{"formula": "Ga2AlAs3", "sg": "P31m", "xc": "DFT-PBEsol", "transverse sound velocity v_t of the polycrystalline aggregate [km/s]": 2.929, "Debye temperature from elastic constants [K]": 342.1}
{"formula": "TaV8Mo", "sg": "C2/m", "xc": "MACE-MPA-0 (machine-learned potential)", "transverse sound velocity v_t of the polycrystalline aggregate [km/s]": 2.200, "Debye temperature from elastic constants [K]": 306.6}
{"formula": "BaCa3Mg4Bi8", "sg": "I4mm", "xc": "SevenNet-0 (machine-learned potential)", "transverse sound velocity v_t of the polycrystalline aggregate [km/s]": 1.200, "Debye temperature from elastic constants [K]": 126.1}
{"formula": "ordered Cd0.25Hg0.25Zn0.5Te0.5Se0.5", "sg": "Pm", "xc": "Stillinger-Weber (force field)", "transverse sound velocity v_t of the polycrystalline aggregate [km/s]": 1.945, "Debye temperature from elastic constants [K]": 213.5}
{"formula": "HgTlInPbBr4", "sg": "Cm", "xc": "DFT-r2SCAN", "transverse sound velocity v_t of the polycrystalline aggregate [km/s]": 1.061, "Debye temperature from elastic constants [K]": 109.0}
{"formula": "Co3Pt", "sg": "I4/mmm", "xc": "DFT-PBEsol", "transverse sound velocity v_t of the polycrystalline aggregate [km/s]": 2.912, "Debye temperature from elastic constants [K]": 426.2}
{"formula": "ordered Mo0.5W0.5Ni2Si3", "sg": "Pm", "xc": "PET-OMat-S (machine-learned potential)", "transverse sound velocity v_t of the polycrystalline aggregate [km/s]": 3.585, "Debye temperature from elastic constants [K]": 505.4}
{"formula": "TaTiMoPt", "sg": "I4/mmm", "xc": "EAM (force field)", "transverse sound velocity v_t of the polycrystalline aggregate [km/s]": 2.177, "Debye temperature from elastic constants [K]": 284.9}
{"formula": "ordered ZrAuAl0.5Ga0.5", "sg": "P-4m2", "xc": "DFT-PBEsol", "transverse sound velocity v_t of the polycrystalline aggregate [km/s]": 2.445, "Debye temperature from elastic constants [K]": 298.9}
{"formula": "Y4CSeS", "sg": "Imma", "xc": "PET-OMAD-S (machine-learned potential)", "transverse sound velocity v_t of the polycrystalline aggregate [km/s]": 2.879, "Debye temperature from elastic constants [K]": 333.7}
{"formula": "PdNiPtSi2", "sg": "Pmc2_1", "xc": "DFT-r2SCAN", "transverse sound velocity v_t of the polycrystalline aggregate [km/s]": 1.983, "Debye temperature from elastic constants [K]": 282.3}
{"formula": "Nb2Mn3Al", "sg": "P6_3/mmc", "xc": "DFT-PBEsol", "transverse sound velocity v_t of the polycrystalline aggregate [km/s]": 2.811, "Debye temperature from elastic constants [K]": 397.8}